With HSE, we obtain for Sr3CaO4 (space group No. 221) an a of 5.077 Å.
Calculations on an arsenic substitutional on aluminum in cubic double perovskite Sr2AlTaO6 (substituted fraction x = 1/4) with r²SCAN yield an a of 7.883 Å, an avg. dopant–NN distance (6 neighbors) of 2.065 Å and a per-atom volume change ΔV/V0 of 3.437 %.